DFT results

| crystal | symmetry | case | theory | workfunction [eV] |
|---|---|---|---|---|
| Nb3Al2 | P4/mbm | (100) surface, 17.4 Å film | r²SCAN | 4.19 |
| Y8IrZn2 | C2/m, No. 12 | (110) facet, slab thickness = 9.6 Å | N12 | 2.80 |